Simulation summary

Formula & Space group & System & Theory & Remark & Result \\
\hline
amorphous HfO2 with 6.7 OH/nm² & - & reaction HCOOH → O2CH* + H* (by O-H scission), in-plane cell area 1.19 nm², pressure of the gas 10 Pa & transition-state theory on optB88-vdW//r2SCAN+rVV10 & r2SCAN+rVV10 missed its lab check on sticking probabilities; one patch of a glass that a learned potential made; other bonds change too; the product can fall back, so it assumes a further step that takes 1 s; the saddle may be that of another motion; with estimated vibrations & log10 of the net rate per site in s⁻¹, ignoring competing reactions (150 °C) 2.3; log10 of the net rate per site in s⁻¹, ignoring competing reactions (250 °C) -0.1; log10 of the net rate per site in s⁻¹, ignoring competing reactions (350 °C) -2.3; log10 of the net rate per site in s⁻¹, ignoring competing reactions (450 °C) -3.8 \\
2H-tungsten diselenide & - & B in an interstitial position (B_{i}) & HSE06 hybrid DFT & a lower state may be missing; a charge may not be stable; this method missed its lab check & transition level above valence band (+1/0) 0.54 eV; transition level below conduction band (+1/0) 0.97 eV; transition level above valence band (0/-1) 0.77 eV; transition level below conduction band (0/-1) 0.74 eV \\
wurtzite aluminum nitride & P6_3mc & Mg substitutional on Al (MgAl), defect charge -1, concentration 1e20 cm⁻³, carrier-phonon scattering not included & HSE06 (partly with r2SCAN force constants) + T-matrix and Boltzmann transport & the same calculation in r2SCAN missed its lab check on dopants that give free carriers; the defect's scattering is probably a little low & lattice thermal conductivity at 300 K (perpendicular to c) 283 W/(m K); lattice thermal conductivity at 300 K (along c) 259 W/(m K) \\
the reaction MoBr* → Mo* + Br* on Mo/N-terminated β-Mo2N(001) & - & - & rev-vdW-DF2 & this method missed its lab check & activation barrier from the adsorbed reactant 0.36 eV \\
gas-phase dissociation MeCHO → CH2CHO + H & - & parent molecule: acetaldehyde & CCSD(T)//ωB97X-D3(BJ) & not checked against measurements & bond dissociation energy at 0 K 4.06 eV \\
second transition state in the aqueous cleavage of the Al-O bond of Al(OH)2(H2O)-OSi(OH)3 (a cluster model of a silicate of Al) by F⁻ & - & 3 further explicit waters, etchant at 1 mol/L, a path on which the metal first binds the new group; at this point: 2 H transfers & ωB97M-V/SMD//B3LYP-D4 & - & Al-O Wiberg bond order (bond to the leaving group) 0.36; intrinsic atomic orbital charge on the central Al 1.48 e; intrinsic atomic orbital charge on the leaving O -1.01 e \\
gaseous SiF4(NMe3) & - & name: tetrafluoro(trimethylamine)silicon & B2GP-PLYP-D3(BJ)//ωB97X-D3(BJ) & not checked against measurements; the ion is at best metastable; a dipole-bound anion wouldn't show in this basis & adiabatic electron affinity (the anion is in loosely held pieces) -0.85 eV \\
TiSi2 (titanium disilicide) & Fddd & Pd diffusion via vacancies, Si sublattice, paired with V_Si, lattice parameters a < b < c, rich limits at the elemental references or the onset of spontaneous vacancy formation, other compounds not considered & r2SCAN meta-GGA & this method missed its lab check; an upper bound; diffusion in real samples may be far faster & activation energy of diffusion with equilibrium vacancies (Ti-rich) 2.02 eV; activation energy of diffusion with equilibrium vacancies (Si-rich) 2.81 eV \\
combined attack of HF and H3O⁺ on a Sn(OH)2F-OSn(OH)3 cluster representing SnO2 with Sn–O bond rupture in aqueous medium & - & with 3 extra waters treated explicitly, 1 mol L⁻¹ preassembled etchant, metal first coordinates the incoming group & PBE0-D3(BJ)/SMD//B3LYP-D4 & this method missed its lab check; in ωB97M-V/SMD it lies below a neighboring minimum, so is no barrier from that side; includes the metal's uptake of water; the metal may hold too few waters; forms with a further bridge, which can be much lower, were left out & Gibbs energy of the second transition state relative to the separated reactants (2 H transfers, 25 °C) -84.6 kJ/mol \\
the reaction Ru(tmm)(CO)3(g) + SiCl4(g) → Ru(s) + SiCl2(g) + 2 C2H2(g) + 3 CO(g) + 2 HCl(g) & - & tmm: trimethylenemethane & ωB97M(2) with measured sublimation enthalpies & the same calculation in ωB97M-V missed its lab check & reaction enthalpy at 298 K 8.99 eV \\
CH3CH2OH adsorbed on Mo(110) with a precoverage of 1.8 CH2CHCHCH2 nm⁻² & - & simulation cell of 1.12 nm² in the surface plane & rev-vdW-DF2 & - & net Bader charge on the adsorbate -0.06 e; work function change on adsorption -0.56 eV; highest harmonic wavenumber of the adsorbate 3028 cm-1 \\
gas-phase dissociative electron attachment e⁻ + ZrF4(NMe3) → ZrF3(NMe3) + F⁻ & - & - & r2SCAN-D4//ωB97X-D3(BJ) & not checked against measurements & thermochemical threshold energy at 0 K 3.46 eV \\